First-principles data

Formula  System  Theory  Remark  Result
a-In–Ga–Zn–O with cation ratio In:Ga:Zn = 5:1:6  O atom (neighbours Zn at 1.96 Å (which has 4 O), Zn at 2.02 Å (4 O), Zn at 2.08 Å (3 O), In at 2.26 Å (6 O); 2.35 Å from the defect) at an O vacancy (charge 0; the missing O was bonded to 4 Zn; nearest metals Zn at 1.6 Å, Zn at 1.6 Å, Zn at 1.7 Å, Zn at 2.1 Å and Ga at 3.5 Å)  r²SCAN ΔSCF  not checked against measurements; a learned potential made the glass  core-level O 1s binding-energy shift (relative to its element's mean in the defect-free film) 0.04 eV
protonolysis reaction TaF₅(g) + PH₃(g) → Ta(PH₂)F₄(g) + HF(g)  -  ωB97X-D3(BJ)  -  activation entropy at 298 K and 1 bar (from separated reactants, singlet path) -148.4 J/(mol K); zero-point contribution to the activation enthalpy (from separated reactants, singlet path) 0.8 kJ/mol
a single Nb adatom on bare GaAs(110)  unreacted with the surface  HSE06+D3(BJ)//r²SCAN+rVV10  the same calculation in r2SCAN+rVV10 missed its lab check  binding energy against the free atom (positive if bound) 4.43 eV
bare GaP(110)  reaction As (adatom) + P (top layer) → As (top layer) + P (adatom) (incorporation of an adatom), simulation cell of area 1.25 nm²  r²SCAN+rVV10  its k-points omit Γ, so the gap may be too wide  highest occupied level of the slab (with As as an adatom, relative to vacuum) -5.61 eV; lowest unoccupied level of the slab (with As as an adatom, relative to vacuum) -4.63 eV; highest occupied level of the slab (with As in the top layer, and the P atom that it displaced as an adatom nearby, relative to vacuum) -5.66 eV; lowest unoccupied level of the slab (with As in the top layer, and the P atom that it displaced as an adatom nearby, relative to vacuum) -4.75 eV